Calculated properties

Q: What does r²SCAN give for tetragonal MnSiTb (space group #129)?
A: The ρ is 6.91 g cm⁻³, the formation energy ΔE$_{cp}$ relative to the most competing phases is -14 meV per atom and the density of states at the Fermi level is 0.41 per eV per atom.